DFT results

LiInO2 in P41212 / DFT-PBEsol / lowest optical phonon at the zone centre (negative if imaginary) 44.66 cm⁻¹ / mean electronic relative permittivity 3.901 / long-wavelength refractive index (mean over directions) 1.975
rutile TiO$_2$ in P4$_2$/mnm, No. 136, (110) plane strained biaxially by +3%, remaining dimensions unchanged / DFT (LDA) / lowest optical phonon at the zone centre (negative if imaginary) -204.2 cm⁻¹ / mean electronic relative permittivity 8.241 / long-wavelength refractive index (mean over directions) 2.871; vs expt.: unstrained TiO2 (rutile, P42/mnm): electronic permittivity = 7.37 (weighted mean over directions), refractive index = 2.903 (at 589 nm, higher of two principal indices)
InGaPSb in R3m, No. 160, in the InGaAsSb lattice / DFT-PBEsol / lowest optical phonon at the zone centre (negative if imaginary) 50.74 cm⁻¹
LaAu in Cmcm, No. 63, at p = 2 GPa / DFT-PBEsol / lowest optical phonon at the zone centre (negative if imaginary) 61.03 cm⁻¹
Ca2TiCrO6 in P4/mmm / PET-OMat-S (machine-learned potential) / lowest optical phonon at the zone centre (negative if imaginary) -101.2 cm⁻¹
SnGeO4 in Cmmm / DFT-PBE / lowest optical phonon at the zone centre (negative if imaginary) 120.3 cm⁻¹
C15 HfV2 in Fd-3m / DFT-PBE / lowest optical phonon at the zone centre (negative if imaginary) -85.33 cm⁻¹
4H-CdI2 in P63mc / PBE+D3(BJ) / lowest optical phonon at the zone centre (negative if imaginary) 16.35 cm⁻¹ / mean electronic relative permittivity 5.463 / long-wavelength refractive index (mean over directions) 2.337 / birefringence (extraordinary less ordinary index) -0.167; vs expt.: CdI2 (phase not stated): electronic permittivity = 4.3 (along c, infrared reflectivity), refractive index = 2.7 (at 600 nm), size of the birefringence = 0.2 (single crystal, at 650 nm, approximate, uniaxial negative)
LaSc$_2$AlN$_4$ in P2/m, No. 10 / DFT-PBE / lowest optical phonon at the zone centre (negative if imaginary) -165.3 cm⁻¹
Cu$_2$TiWO$_6$ in R-3, No. 148 / PET-MAD-S 1.6 (machine-learned potential) / lowest optical phonon at the zone centre (negative if imaginary) -99.71 cm⁻¹
YSc3AlN5 in R3m / DFT-r2SCAN / lowest optical phonon at the zone centre (negative if imaginary) 114.5 cm⁻¹ / mean electronic relative permittivity 9.009 / long-wavelength refractive index (mean over directions) 3.001
HgZnS2 in P3m1, +1% biaxial strain in the (10-10) plane, other dimensions held / PET-OMAD-S+D3(BJ) (machine-learned potential) / lowest optical phonon at the zone centre (negative if imaginary) 38.71 cm⁻¹
AlAs, uniaxially strained by +1.5% along [111], zero transverse strain / DFT-PBEsol / lowest optical phonon at the zone centre (negative if imaginary) 344.9 cm⁻¹
NbTa$_2$ in P-3m1, No. 164 / DFT-PBEsol / lowest optical phonon at the zone centre (negative if imaginary) 96.51 cm⁻¹
MgZnO$_2$ in P-4m2, No. 115, at p = 8 GPa / DFT-PBEsol / lowest optical phonon at the zone centre (negative if imaginary) 175.7 cm⁻¹ / mean electronic relative permittivity 3.727 / long-wavelength refractive index (mean over directions) 1.931 / birefringence (extraordinary less ordinary index) -0.026
AlZrCN in P4/mmm, No. 123 / PET-OMAD-S (machine-learned potential) / lowest optical phonon at the zone centre (negative if imaginary) 98.11 cm⁻¹
ScYAlN3 in P3m1 / optB88-vdW / lowest optical phonon at the zone centre (negative if imaginary) 142.5 cm⁻¹
Cs$_2$Zn$_3$N$_2$S in P6/mmm, No. 191 / SevenNet-l3i5 (machine-learned potential) / lowest optical phonon at the zone centre (negative if imaginary) -174.6 cm⁻¹
TiAl$_3$ in P4/mmm, No. 123 / DFT-r2SCAN / lowest optical phonon at the zone centre (negative if imaginary) 121.4 cm⁻¹
ScAlN2 in P4/mmm, +0.8% biaxial strain in the (110) plane / DFT-PBE / lowest optical phonon at the zone centre (negative if imaginary) 95.12 cm⁻¹
ZnGeN$_2$ in R3m, No. 160 / DFT-r2SCAN / lowest optical phonon at the zone centre (negative if imaginary) 125.3 cm⁻¹
Sn$_3$SrNb$_2$O$_9$ in P-3m1, No. 164 / MACE-MPA-0 (machine-learned potential) / lowest optical phonon at the zone centre (negative if imaginary) -173.9 cm⁻¹
orthorhombic La$_2$Ti$_2$O$_7$ in Cmc2$_1$, No. 36 / DFT-PBEsol / lowest optical phonon at the zone centre (negative if imaginary) 49.65 cm⁻¹
CoCuMo2 in P4/mmm / SevenNet-0 (machine-learned potential) / lowest optical phonon at the zone centre (negative if imaginary) 111.1 cm⁻¹